Simulation summary

| formula | case | theory | remark | principal component of A(¹⁴N) with the smallest absolute value [MHz] | principal component of A(¹⁴N) with the second-largest magnitude [MHz] | ¹⁴N hyperfine A-tensor eigenvalue with the largest absolute value [MHz] | core-polarization contribution to the ¹⁴N isotropic hyperfine coupling constant [MHz] |
|---|---|---|---|---|---|---|---|
| AlN | potassium dopant on an aluminum site (K<sub>Al</sub>), charge +1, spin 3/2, about C3v symmetry, nucleus: N with 4 Al at 1.86 to 1.90 Å, 2.77 Å from the atom with the most spin, mean of 6 alike | HSE06 | a state with opposed spins is lower; the ground state is unsure | 0.62 | 0.64 | 3.38 | -0.84 |